r²SCAN gives a (012)-oriented orthorhombic MgCu3 surface in Pmmn a specific surface energy of 1.3 J/m².
r²SCAN gives the (10-1) surface of Ga15Sn8NbO32 in P1 a specific surface energy of 0.7 J/m².